Simulation summary

Crystal  Space group  System  Functional  Remark  Result
monoclinic zirconium(IV) oxide  -  substitutional Ba impurity at the Zr site, charge state -2  r2SCAN  such values missed their lab check; HSE06 may give another structure  initial-state chemical shift of the oxygen 1s binding energy, referenced to the perfect host, for the atom with the 3rd highest value among 3 distinct kinds located 2.4 Å from the centre of the defect -0.89 eV; initial-state O 1s core-level binding energy shift relative to the pristine crystal for an atom 2.4 Å from the defect center (2nd highest value among 3 inequivalent site types at that distance) -0.77 eV; initial-state O 1s ΔBE referenced to the defect-free host (1 atom, distance to defect center 2.4 Å, algebraic maximum over 3 nonequivalent sites at that distance) -0.69 eV; initial-state O 1s core-level shift ΔEB with respect to the perfect crystal for the atom at 2.5 Å from the defect centre -0.60 eV; average initial-state O 1s core-level shift (CLS, binding-energy scale) from pristine bulk for 2 atoms in the shell 2.6 Å from the defect center, lower in value of the shell's 2 environments -0.77 eV; initial-state ΔEB(O 1s) w.r.t. perfect crystal (one atom at r = 2.6 Å from defect center, higher-valued of 2 site types at this r) -0.71 eV
monoclinic HfO2  P21/c  F on O's site next to a vacancy of O, charge +1, on the O site with 4 Hf at 2.14 to 2.25 Å and the O site with 3 Hf at 2.04 to 2.14 Å  r2SCAN  such values missed their lab check  average initial-state O 1s core-level shift (CLS, binding-energy scale) from pristine bulk for 2 atoms in the shell 2.4 Å from the defect center, lower in value of the shell's 2 environments 0.28 eV; initial-state ΔEB(O 1s) w.r.t. perfect crystal (one atom at r = 2.4 Å from defect center, higher-valued of 2 site types at this r) 0.34 eV; initial-state O 1s core-level shift ΔEB with respect to the perfect crystal for the atom at 3.0 Å from the defect centre 0.48 eV; initial-state O 1s core-level shift ΔEB with respect to the perfect crystal for the atom at 3.1 Å from the defect centre 0.25 eV; initial-state O 1s core-level shift ΔEB with respect to the perfect crystal for the atom at 3.4 Å from the defect centre 0.24 eV; initial-state O 1s core-level shift ΔEB with respect to the perfect crystal for the atom at 3.5 Å from the defect centre 0.23 eV
low quartz (silicon(IV) oxide)  -  substitutional Zr impurity at the Si site complexed with H at an interstitial site, charge state +1  r2SCAN  such values missed their lab check  initial-state O 1s core-level shift ΔEB with respect to the perfect crystal for the atom at 1.0 Å from the defect centre 2.93 eV; initial-state O 1s core-level shift ΔEB with respect to the perfect crystal for the atom at 2.1 Å from the defect centre 0.88 eV; initial-state O 1s core-level shift ΔEB with respect to the perfect crystal for the atom at 2.7 Å from the defect centre 0.77 eV; initial-state O 1s core-level binding-energy shift relative to the perfect crystal (single atom 3.0 Å from the defect center, lower value of the 2 inequivalent sites at that distance) 0.77 eV; initial-state ΔEB(O 1s) w.r.t. perfect crystal (one atom at r = 3.0 Å from defect center, higher-valued of 2 site types at this r) 1.25 eV; initial-state O 1s core-level shift ΔEB with respect to the perfect crystal for the atom at 3.1 Å from the defect centre 1.17 eV
HfZrO4  Pc  interstitial O, polar orthorhombic phase, Hf and Zr in alternate (001) planes, charge -2  r2SCAN  such values missed their lab check  initial-state O 1s core-level shift ΔEB with respect to the perfect crystal for the atom at 2.7 Å from the defect centre -0.13 eV; initial-state O 1s core-level binding-energy shift relative to the perfect crystal (single atom 2.8 Å from the defect center, lower value of the 2 inequivalent sites at that distance) -0.27 eV; initial-state ΔEB(O 1s) w.r.t. perfect crystal (one atom at r = 2.8 Å from defect center, higher-valued of 2 site types at this r) -0.10 eV; initial-state O 1s core-level shift ΔEB with respect to the perfect crystal for the atom at 3.3 Å from the defect centre -0.24 eV; initial-state O 1s core-level shift ΔEB with respect to the perfect crystal for the atom at 4.0 Å from the defect centre -0.61 eV; initial-state O 1s core-level shift ΔEB with respect to the perfect crystal for the atom at 4.2 Å from the defect centre -0.42 eV
indium gallium zinc oxide (InGaZnO4)  P2/m  substitutional F impurity at the O site complexed with a substitutional N impurity at the O site, row-ordered Ga/Zn, charge state 0, at two O sites, one coordinated by 2 Ga (1.88–2.15 Å) and 2 Zn (1.97 Å), the other by 2 Ga (1.89–1.90 Å) and 2 Zn (1.99–2.34 Å)  r2SCAN  such values missed their lab check  initial-state O 1s core-level shift ΔEB with respect to the perfect crystal for the atom at 3.9 Å from the defect centre 0.05 eV; initial-state O 1s core-level shift ΔEB with respect to the perfect crystal for the atom at 4.1 Å from the defect centre 0.17 eV